First-principles data

PBEsol predicts that YRuSi2 (P2_1/m) has an incompressibility of 142 GPa.